Simulation summary

## monoclinic CuCa in No. 11
PET-MAD corrected by r²SCAN results
latent heat of fusion per unit volume of the cold crystal: 0.71 kJ/cm³

## hexagonal NiZr5Sb3 in No. 193
PET-OMat corrected by r²SCAN results
latent heat of fusion per unit volume of the cold crystal: 2.73 kJ/cm³

## β-Cu4Ti
PET-MAD corrected by r²SCAN results
latent heat of fusion per unit volume of the cold crystal: 1.88 kJ/cm³